Simulation summary

[RPBE] Al at the Σ5 symmetric tilt grain boundary on the (210) plane with [001] tilt axis in fcc Cu, solute coverage of one atom per 0.86 nm² (remark: the same calculation in r2SCAN missed its lab check): segregation energy from a substitutional site in bulk Cu (negative if bound) (most stable site) = -0.09 eV